[MACE-MPA-0 (machine-learned potential)] RhNi3Cu4 (I4/mmm), at p = 15 GPa: volume = 11.1 Å³/atom
[DFT-PBEsol] Ni3AuIn2 (P6/mmm), -0.8% isotropic strain within the (0001) plane: volume = 16.2 Å³/atom
[DFT-PBEsol] Zn3Hg5Se4Te4 (Cm), P1 order with 58% unlike pairs: volume = 29.1 Å³/atom
[DFT-r2SCAN] Mg2ScVO6 (R3): volume = 10.4 Å³/atom